First-principles data

vdW-DF-cx predicts that the La₆IrSn₂(101̄0) surface [P6̄2m, hexagonal] (22.0 Å thick film) (remark: doubtful: it includes the strain energy of another functional's geometry) has a surface energy σ of 1.10 J/m^2.
HSE06 gives Pb substituting for Al in Ni3ZnAl2 [P4/mmm] (1 in 8) a density of electronic states g(E) within roughly 0.4 eV on either side of the Fermi level of 0.341 states/eV per atom.